DFT results

CaYSe2 in R-3m was studied in rVV10, where its calculated band gap equals 0.0 eV.
Within hybrid DFT (HSE06), monoclinic Tl$_{2}$Pb$_{2}$S$_{3}$ in C2/m is found to have a calculated band gap of 0.9 eV.
Within hybrid DFT (HSE06), monoclinic Al$_{2}$In$_{2}$PAsSb$_{2}$ in Cm (-1.5% strain along the [100] axis, no transverse cell relaxation) is found to have a calculated band gap of 0.5 eV.
cubic Nb$_{2}$CrCu in Fm$\bar{3}$m was studied in DFT (PBEsol), where its calculated band gap equals 0.0 eV.
TaRh2Al3 in P4mm was studied in MS-B86bl, where its calculated band gap equals 0.0 eV.
Within AM05, orthorhombic PdNi$_{2}$AgSn$_{2}$ in Cmmm ((100) biaxial strain, ε = +0.8%) is found to have a calculated band gap of 0.0 eV.
rhombohedral CaMnF$_{6}$ in R$\bar{3}$ ((0001) biaxial strain, ε = +0.5%) was studied in hybrid DFT (HSE06), where its calculated band gap equals 5.6 eV.
Within DD-PBE0, orthorhombic Zn$_{4}$SSe$_{2}$Te in Pmm2 (sheared by +3.6% between the [100] and [010] axes) is found to have a calculated band gap of 2.0 eV.
Within hybrid DFT (HSE06), BaCaGeBi in Pmmm (on the lattice of BaCaSnBi) is found to have a calculated band gap of 0.0 eV.
tetragonal Cs$_{2}$GeF$_{2}$Cl$_{4}$ in I4/mmm was studied in DFT (r2SCAN), where its calculated band gap equals 3.6 eV.
Within hybrid DFT (HSE06), BaPdO3 in P63mc (-1.2% uniaxial strain along [11-20]) is found to have a calculated band gap of 3.3 eV.
tetragonal YCu$_{3}$P in I4mm was studied in hybrid DFT (HSE06), where its calculated band gap equals 0.0 eV.